compound  symmetry  case  functional  S (n-type, 10²⁰ cm⁻³, 300 K, constant τ) [uV/K]  p-type Seebeck coefficient S (CRTA, p = 10²⁰ cm⁻³, T = 300 K) [uV/K]
monoclinic HgNO2  No. 14  temperature: 300, doping: 20  a constant relaxation time in r²SCAN with spin-orbit coupling  -236  179